DFT results

[a collision-limit estimate on ωB97M(2)//PBE0-D3(BJ)] the gas-phase reaction AlMe2(StBu) → AlMe2 + StBu (remark: not checked against measurements): log10(k∞,max/s⁻¹) at 200 °C = -24.0, log10(k∞,max/s⁻¹) at 300 °C = -16.5, log10(k∞,max/s⁻¹) at 400 °C = -11.2
[a collision-limit estimate on ωB97M(2)//PBE0-D3(BJ)] gas-phase reaction Bi(SMe)3 → Bi(SMe)2 + SMe (remark: not checked against measurements): log10(k∞,max/s⁻¹) at 200 °C = -4.8, log10(k∞,max/s⁻¹) at 300 °C = -0.6, log10(k∞,max/s⁻¹) at 400 °C = 2.3
[a collision-limit estimate on ωB97M(2)//PBE0-D3(BJ)] gas-phase reaction [In(NCO)3]2 → 2 In(NCO)3 (remark: not checked against measurements): log10(k∞,max/s⁻¹) at 200 °C = -1.3, log10(k∞,max/s⁻¹) at 300 °C = 2.2, log10(k∞,max/s⁻¹) at 400 °C = 4.7
[a collision-limit estimate on ωB97M-V//PBE0-D3(BJ)] the gas-phase reaction SnMe3(NiPr2) → SnMe3 + NiPr2 (remark: not checked against measurements): log10(k∞,max/s⁻¹) at 200 °C = -9.0, log10(k∞,max/s⁻¹) at 300 °C = -4.0, log10(k∞,max/s⁻¹) at 400 °C = -0.5
[a collision-limit estimate on ωB97M-V//PBE0-D3(BJ)] the gas-phase reaction ZrCp(NH2)3 → ZrCp(NH2)2 + NH2 (remark: not checked against measurements): log10(k∞,max/s⁻¹) at 200 °C = -24.8, log10(k∞,max/s⁻¹) at 300 °C = -17.2, log10(k∞,max/s⁻¹) at 400 °C = -12.0
[a collision-limit estimate on r²SCAN-D4//PBE0-D3(BJ)] gas-phase reaction GeCl(OiPr)3 → Ge(OiPr)3 + Cl (remark: not checked against measurements): log10(k∞,max/s⁻¹) at 200 °C = -26.4, log10(k∞,max/s⁻¹) at 300 °C = -18.7, log10(k∞,max/s⁻¹) at 400 °C = -13.3
[a collision-limit estimate on ωB97M-V//PBE0-D3(BJ)] gas-phase reaction InMe2(OCH2CF3) → InMe2 + OCH2CF3 (remark: not checked against measurements): log10(k∞,max/s⁻¹) at 200 °C = -20.2, log10(k∞,max/s⁻¹) at 300 °C = -13.2, log10(k∞,max/s⁻¹) at 400 °C = -8.2
[a collision-limit estimate on PBE0-D3(BJ)] gas-phase reaction ZnMe(NEt2) → Zn(NEt2) + Me (remark: not checked against measurements): log10(k∞,max/s⁻¹) at 200 °C = -16.1, log10(k∞,max/s⁻¹) at 300 °C = -10.0, log10(k∞,max/s⁻¹) at 400 °C = -5.8
[a collision-limit estimate on ωB97M(2)//PBE0-D3(BJ)] gas-phase reaction W(NtBu)2I2 → W(NtBu)2I + I (remark: not checked against measurements): log10(k∞,max/s⁻¹) at 200 °C = -18.3, log10(k∞,max/s⁻¹) at 300 °C = -12.0, log10(k∞,max/s⁻¹) at 400 °C = -7.6
[a collision-limit estimate on PBE0-D3(BJ)] gas-phase reaction TiCl3(SMe) → TiCl3 + SMe (remark: not checked against measurements): log10(k∞,max/s⁻¹) at 200 °C = -10.4, log10(k∞,max/s⁻¹) at 300 °C = -5.6, log10(k∞,max/s⁻¹) at 400 °C = -2.1
[a collision-limit estimate on ωB97M-V//PBE0-D3(BJ)] the gas-phase reaction Co(CO)2(NO)(PMe3) → Co(CO)(NO)(PMe3) + CO (remark: not checked against measurements; the functionals disagree widely; spin-contaminated): log10(k∞,max/s⁻¹) at 200 °C = 5.3, log10(k∞,max/s⁻¹) at 300 °C = 7.7, log10(k∞,max/s⁻¹) at 400 °C = 9.3
[a collision-limit estimate on ωB97M(2)//PBE0-D3(BJ)] the gas-phase reaction Zn(acac)2(NHMe2) → Zn(acac)2 + HNMe2, acac: acetylacetonato (remark: not checked against measurements; at the collision or kT/h limit): log10(k∞,max/s⁻¹) at 400 °C = 13.1
[a collision-limit estimate on PBE0-D3(BJ)] the gas-phase reaction HfCp(NH2)3 → HfCp(NH2)2 + NH2 (remark: not checked against measurements): log10(k∞,max/s⁻¹) at 200 °C = -26.4, log10(k∞,max/s⁻¹) at 300 °C = -18.6, log10(k∞,max/s⁻¹) at 400 °C = -13.1
[a collision-limit estimate on ωB97M(2)//PBE0-D3(BJ)] gas-phase reaction Sb(iPr)Cl2 → SbCl2 + iPr (remark: not checked against measurements): log10(k∞,max/s⁻¹) at 200 °C = -6.2, log10(k∞,max/s⁻¹) at 300 °C = -1.7, log10(k∞,max/s⁻¹) at 400 °C = 1.4
[a collision-limit estimate on CCSD(T)//PBE0-D3(BJ)] gas-phase reaction PdCl2(PMe3)2 → PdCl2(PMe3) + PMe3 (remark: not checked against measurements): log10(k∞,max/s⁻¹) at 200 °C = -0.1, log10(k∞,max/s⁻¹) at 300 °C = 3.3, log10(k∞,max/s⁻¹) at 400 °C = 5.6
[a collision-limit estimate on PBE0-D3(BJ)] gas-phase reaction IrCp(CO)(PEt3) → IrCp(PEt3) + CO (remark: not checked against measurements; a species has a lower, rearranged form): log10(k∞,max/s⁻¹) at 200 °C = -16.0, log10(k∞,max/s⁻¹) at 300 °C = -9.8, log10(k∞,max/s⁻¹) at 400 °C = -5.5
[a collision-limit estimate on CCSD(T)//PBE0-D3(BJ)] gas-phase reaction ZnHI → ZnH + I (remark: not checked against measurements): log10(k∞,max/s⁻¹) at 200 °C = -21.4, log10(k∞,max/s⁻¹) at 300 °C = -14.9, log10(k∞,max/s⁻¹) at 400 °C = -10.4
[a collision-limit estimate on PBE0-D3(BJ)] gas-phase reaction Mo(EtCp)2H2 → Mo(EtCp)H2 + EtCp (remark: not checked against measurements; a ground state's spin is unsure): log10(k∞,max/s⁻¹) at 200 °C = -28.6, log10(k∞,max/s⁻¹) at 300 °C = -19.5, log10(k∞,max/s⁻¹) at 400 °C = -13.0
[a collision-limit estimate on r²SCAN-D4//PBE0-D3(BJ)] gas-phase reaction BH3(OH2) → BH3 + H2O (remark: not checked against measurements): log10(k∞,max/s⁻¹) at 200 °C = 10.1, log10(k∞,max/s⁻¹) at 300 °C = 11.2, log10(k∞,max/s⁻¹) at 400 °C = 12.0
[a collision-limit estimate on r²SCAN-D4//PBE0-D3(BJ)] gas-phase reaction WF5(NHtBu) → WF5 + NHtBu (remark: not checked against measurements): log10(k∞,max/s⁻¹) at 200 °C = -15.6, log10(k∞,max/s⁻¹) at 300 °C = -9.2, log10(k∞,max/s⁻¹) at 400 °C = -4.8
[a collision-limit estimate on r²SCAN-D4//PBE0-D3(BJ)] gas-phase reaction TiMe2 → TiMe + Me (remark: not checked against measurements): log10(k∞,max/s⁻¹) at 200 °C = -10.6, log10(k∞,max/s⁻¹) at 300 °C = -5.9, log10(k∞,max/s⁻¹) at 400 °C = -2.6
[a collision-limit estimate on CCSD(T)//PBE0-D3(BJ)] gas-phase reaction TeMe(CF3) → TeMe + CF3 (remark: not checked against measurements; spin-orbit coupling is treated only roughly): log10(k∞,max/s⁻¹) at 200 °C = -6.0, log10(k∞,max/s⁻¹) at 300 °C = -1.8, log10(k∞,max/s⁻¹) at 400 °C = 1.1
[a collision-limit estimate on r²SCAN-D4//PBE0-D3(BJ)] gas-phase reaction InMe3(py) → InMe3 + pyridine, py: pyridine (remark: not checked against measurements): log10(k∞,max/s⁻¹) at 200 °C = 10.0, log10(k∞,max/s⁻¹) at 300 °C = 11.3, log10(k∞,max/s⁻¹) at 400 °C = 12.3
[a collision-limit estimate on PBE0-D3(BJ)] gas-phase reaction As(NH2)3 → As(NH2)2 + NH2 (remark: not checked against measurements): log10(k∞,max/s⁻¹) at 200 °C = -12.9, log10(k∞,max/s⁻¹) at 300 °C = -7.4, log10(k∞,max/s⁻¹) at 400 °C = -3.5
[a collision-limit estimate on ωB97M-V//PBE0-D3(BJ)] gas-phase reaction InMe2(GeH3) → InMe2 + GeH3 (remark: not checked against measurements): log10(k∞,max/s⁻¹) at 200 °C = -10.9, log10(k∞,max/s⁻¹) at 300 °C = -6.0, log10(k∞,max/s⁻¹) at 400 °C = -2.6
[a collision-limit estimate on PBE0-D3(BJ)] the gas-phase reaction GaCl2(StBu) → GaCl2 + StBu (remark: not checked against measurements): log10(k∞,max/s⁻¹) at 200 °C = -15.5, log10(k∞,max/s⁻¹) at 300 °C = -9.4, log10(k∞,max/s⁻¹) at 400 °C = -5.0
[a collision-limit estimate on PBE0-D3(BJ)] gas-phase reaction ZnHMe → ZnH + Me (remark: not checked against measurements): log10(k∞,max/s⁻¹) at 200 °C = -15.3, log10(k∞,max/s⁻¹) at 300 °C = -9.6, log10(k∞,max/s⁻¹) at 400 °C = -5.5
[a collision-limit estimate on ωB97M-V//PBE0-D3(BJ)] gas-phase reaction LaCp2Ph → LaCp2 + Ph (remark: not checked against measurements): log10(k∞,max/s⁻¹) at 200 °C = -19.0, log10(k∞,max/s⁻¹) at 300 °C = -12.4, log10(k∞,max/s⁻¹) at 400 °C = -7.9
[a collision-limit estimate on r²SCAN-D4//PBE0-D3(BJ)] gas-phase reaction YCp2(NEtMe) → YCp2 + NEtMe (remark: not checked against measurements): log10(k∞,max/s⁻¹) at 200 °C = -15.7, log10(k∞,max/s⁻¹) at 300 °C = -9.4, log10(k∞,max/s⁻¹) at 400 °C = -5.0
[a collision-limit estimate on CCSD(T)//PBE0-D3(BJ)] the gas-phase reaction InH2(OSiMe3) → InH2 + OSiMe3 (remark: not checked against measurements): log10(k∞,max/s⁻¹) at 200 °C = -27.3, log10(k∞,max/s⁻¹) at 300 °C = -19.3, log10(k∞,max/s⁻¹) at 400 °C = -13.7
[a collision-limit estimate on PBE0-D3(BJ)] gas-phase reaction SeCl(NEt2) → SeCl + NEt2 (remark: not checked against measurements): log10(k∞,max/s⁻¹) at 200 °C = -5.7, log10(k∞,max/s⁻¹) at 300 °C = -1.4, log10(k∞,max/s⁻¹) at 400 °C = 1.6
[a collision-limit estimate on r²SCAN-D4//PBE0-D3(BJ)] gas-phase reaction NbF4(hmds) → NbF4 + hmds, hmds: bis(trimethylsilyl)amido (remark: not checked against measurements): log10(k∞,max/s⁻¹) at 200 °C = -19.9, log10(k∞,max/s⁻¹) at 300 °C = -12.7, log10(k∞,max/s⁻¹) at 400 °C = -7.7